Calculated properties

Q: What does HSE06 hybrid DFT give for Pd3S2 [R32] (remark: doubtful: it includes the strain energy of another functional's geometry)?
A: The formation energy is -0.30 eV per atom.

Q: What does MS-PBEl give for a nanosheet of WReS3Se [Cm] (1L) (remark: doubtful: it includes the strain energy of another functional's geometry)?
A: The formation energy is -0.38 eV per atom.

Q: What does r2SCAN meta-GGA give for BeTlBr3 [C2/m]?
A: The formation energy is -1.22 eV per atom.

Task: estimate the r2SCAN meta-GGA result for BaN3Cl [P21/m].
Answer: formation energy -1.08 eV per atom

Q: What does MACE-MPA-0 (machine-learned potential) give for YFeB [P4/nmm]?
A: The formation energy is -0.38 eV per atom.

Q: What does vdW-DF2 give for Zr4AsN2S [P-6m2] (remark: doubtful: it includes the strain energy of another functional's geometry)?
A: The formation energy is -1.40 eV per atom.

Q: What does r²SCAN+D3(BJ) give for As2OS2 [P1]?
A: The formation energy is -0.53 eV per atom.

Task: estimate the PBEsol+D3(BJ) result for InGaAl2Se6 [Cm] (remark: doubtful: it includes the strain energy of another functional's geometry).
Answer: formation energy -0.59 eV per atom

Q: What does DFT (PBEsol) give for Ti2CoCu [P4mm]?
A: The formation energy is -0.14 eV per atom.

Experiment gives Zn2TiO4 (P4322) a formation enthalpy of -1649.8 kJ/mol (tetragonal, 298 K).
Q: What does BEEF-vdW give for tetragonal Zn2TiO4 (remark: doubtful: it includes the strain energy of another functional's geometry)?
A: The formation energy is -2.14 eV per atom.

Q: What does r²SCAN+SOC give for Pb4SnSe5 [C2/m] (remark: doubtful: it includes the strain energy of another functional's geometry)?
A: The formation energy is -0.54 eV per atom.

Measurements on NbS2 (phase not stated) find a formation enthalpy of -356 kJ/mol, or -1.23 eV/atom (298.15 K).
Task: estimate the rVV10 result for NbS2 [P-6m2].
Answer: formation energy -1.17 eV per atom

Task: estimate the r2SCAN meta-GGA result for InMnVF6 [P312].
Answer: formation energy -2.77 eV per atom

Q: What does r2SCAN meta-GGA give for TaNb2Si6 [C222]?
A: The formation energy is -0.51 eV per atom.

Task: estimate the revTPSS result for Ca4SnGeTe6 [C2/m] (remark: doubtful: it includes the strain energy of another functional's geometry).
Answer: formation energy -1.20 eV per atom

Q: What does r²SCAN-L give for Mo3W5Cr [Imm2] (remark: doubtful: it includes the strain energy of another functional's geometry)?
A: The formation energy is 0.04 eV per atom.

Q: What does r²SCAN+D3(BJ) give for Cd4Hg3S6Se [Cm]?
A: The formation energy is -0.59 eV per atom.

Q: What does HSE06 hybrid DFT give for Sc3RhCo2Ge3 [Amm2] (remark: doubtful: it includes the strain energy of another functional's geometry)?
A: The formation energy is -0.76 eV per atom.

Task: estimate the HSE06 hybrid DFT result for PtCu2Al [I-4m2] (remark: doubtful: it includes the strain energy of another functional's geometry).
Answer: formation energy -0.56 eV per atom

Q: What does SevenNet-0 (machine-learned potential) give for YLu3Sc4In4O2 [Amm2]?
A: The formation energy is -1.19 eV per atom.

Q: What does SevenNet-l3i5 (machine-learned potential) give for La3Ni2Ge2 [Immm]?
A: The formation energy is -0.68 eV per atom.

Task: estimate the HSE06 hybrid DFT result for Sc6WSb2 [P-62m] (remark: doubtful: it includes the strain energy of another functional's geometry).
Answer: formation energy -0.60 eV per atom

Task: estimate the PET-OMat-S (machine-learned potential) result for Pt2AuSn4 [R-3m].
Answer: formation energy -0.43 eV per atom

Task: estimate the HSE06 hybrid DFT result for Cr4Al [I4/m] (remark: doubtful: it includes the strain energy of another functional's geometry).
Answer: formation energy 0.75 eV per atom

Q: What does DFT-LDA give for Cr2MoCo5 [Cmmm] (remark: doubtful: it includes the strain energy of another functional's geometry)?
A: The formation energy is 0.10 eV per atom.

Task: estimate the SevenNet-0+D3(BJ) (machine-learned potential) result for LiMgInO3 [Imm2].
Answer: formation energy -2.18 eV per atom

Q: What does r2SCAN meta-GGA give for Sr2YCu3O6 [P4/mmm]?
A: The formation energy is -2.13 eV per atom.

Q: What does PET-OMat-S (machine-learned potential) give for IrCo2Ni2Al5 [P4mm]?
A: The formation energy is -0.68 eV per atom.

Q: What does SevenNet-0 (machine-learned potential) give for Mg3NiPd2Ga3 [P-62m]?
A: The formation energy is -0.55 eV per atom.

Task: estimate the HSE06 hybrid DFT result for Y2ZnGa3 [P3m1] (remark: doubtful: it includes the strain energy of another functional's geometry).
Answer: formation energy -0.69 eV per atom

Q: What does DFT (PBEsol) give for Hf4NiPtSi6 [Fmm2]?
A: The formation energy is -0.74 eV per atom.

Task: estimate the r²SCAN+SOC result for Ti2Pd2In [P4/mbm].
Answer: formation energy -0.55 eV per atom